Computed values

Formula & Symmetry & Case & Theory & Remark & Result \\
\hline
Ca$_3$SiO & Imma, orthorhombic & mobile holes (h⁺) & HSE06 + spin-orbit coupling & - & thermopower at 600 K for a doping level of 1e+18 cm⁻³ 502 uV/K; thermopower at 600 K for a doping level of 1e+19 cm⁻³ 314 uV/K; thermopower at 600 K for a doping level of 1e+20 cm⁻³ 142 uV/K; thermopower at 600 K for a doping level of 1e+21 cm⁻³ 46 uV/K \\
TiCu$_2$ intermetallic & Cmcm, orthorhombic & at 300 K & r²SCAN & metallic, and in good metals electrons carry most of the heat; the lattice part leaves out scattering by electrons, so may be too high & phononic part of the thermal conductivity 8.4 W/m·K; κ$_{lat}$ without phonon-isotope scattering 8.6 W/m·K; lattice thermal conductivity at a grain size of 100 nm 6.8 W/m·K; phonon thermal diffusivity 2.8 mm²/s; isochoric heat capacity per unit volume 2.95 MJ/(m³ K); C$_v$-weighted anharmonic phonon linewidth as % of frequency 1.0 \\